When 4L GaS (stacking sequence AbbA CaaC BccB CbbC, from the bottom) (registry given bottom first, anions in caps) is calculated with rev-vdW-DF2 (remark: not checked against measurements), the mean electrostatic potential at the atomic positions in layer 2 referenced to that in layer 1 (bottom layer counted first) is 23.4 mV, the mean electrostatic potential at the atomic positions in layer 3 referenced to that in layer 2 (bottom layer counted first) is 16.8 mV and the mean electrostatic potential at the atomic positions in layer 4 referenced to that in layer 3 (bottom layer counted first) is -7.1 mV.